{"formula": "F-terminated amorphous SiO2 (4.1 F nm⁻²)", "case": "O atom (bonded to C and Hf, and to Si of the surface) of intact adsorbed Hf(OMe)4, adsorbate coverage of 0.69 per nm²", "xc": "r2SCAN ΔSCF on r2SCAN+rVV10 geometries", "remark": "its lab check passed, but had no case like this; one small patch, and a learned potential made the glass; the surface is metastable, as it has a lower form; at best metastable, as a reacted form is lower", "O 1s binding energy (referenced to the vacuum level of the adsorbate-free surface, calibrated to one measured line) [eV]": 539.02, "O 1s binding energy shift relative to the substrate peak [eV]": 0.22, "initial-state contribution to the substrate-referenced oxygen 1s binding-energy shift [eV]": 0.51, "final-state component of the O 1s CLS (referenced to the substrate line) [eV]": -0.29}
{"formula": "hydroxylated (-111) surface of monoclinic HfO2 with 2.3 terminal and 2.3 bridging OH groups per nm²", "case": "O atom (bonded to C and Hf; one of 2 alike) of intact adsorbed Hf(OiPr)4, adsorbate coverage of 0.57 per nm²", "xc": "HSE06 ΔSCF on r2SCAN+rVV10 geometries", "remark": "its lab check passed, but had no case like this", "O 1s binding energy (referenced to the vacuum level of the adsorbate-free surface, calibrated to one measured line) [eV]": 535.61, "O 1s binding energy shift relative to the substrate peak [eV]": 0.41}
{"formula": "bare monoclinic ZrO2(-111)", "case": "O atom (bonded to C, and to Zr of the surface; O-C 1.27 Å, O-surface Zr 2.22 Å) of intact adsorbed dicobalt hexacarbonyl tert-butylacetylene, coverage 0.75 per nm²", "xc": "r2SCAN ΔSCF on r2SCAN+rVV10 geometries", "remark": "its lab check passed, but had no case like this; at best metastable, as a reacted form is lower", "O 1s binding energy (referenced to the vacuum level of the adsorbate-free surface, calibrated to one measured line) [eV]": 536.22, "O 1s binding energy shift relative to the substrate peak [eV]": 1.07, "initial-state contribution to the substrate-referenced oxygen 1s binding-energy shift [eV]": 0.42, "final-state component of the O 1s CLS (referenced to the substrate line) [eV]": 0.65}
{"formula": "(0001) face of wurtzite-structure ZnO after hydroxylation, carrying 5.6 OH bridges per nm²", "case": "surface O atom (bonded to Zn, and to C of the adsorbate; accepting an H bond from O; 0.7 Å above the adsorbate-free surface's top heavy atom) beside reacted HCOOH (split into OH (on Zn) and CHO (on O and Zn)), adsorbate coverage of 0.92 per nm²", "xc": "r2SCAN ΔSCF on r2SCAN+rVV10 geometries", "remark": "the slab has an unscreened polarization field; the slab's own field lowers the top's lines by roughly 0.2 eV against the substrate's; other products may be lower", "O 1s binding energy (referenced to the vacuum level of the adsorbate-free surface, calibrated to one measured line) [eV]": 535.69, "O 1s binding energy shift relative to the substrate peak [eV]": 2.41, "initial-state contribution to the substrate-referenced oxygen 1s binding-energy shift [eV]": 1.15}